According to transition-state theory on HSE06-D3(BJ)//r2SCAN+rVV10, MoO2Br2 adsorbed on a full inhibitor layer of bis(dimethylamino)dimethylsilane (bound by SiMe2(NMe2)2 + H* → SiC4H12N* + C2H7N; 2.1 per nm²) on amorphous SiO<sub>2</sub> with 4.1 OH per 100 Å² of surface (lateral cell area 1.45 nm², under 10 Pa of gas) (remark: not checked against measurements; one patch of a glass that a learned potential made; the slab has a lower form; with estimated vibrations) has a log10 of the equilibrium fractional coverage by the intact molecule, ignoring reactions (400 °C) of -8.1.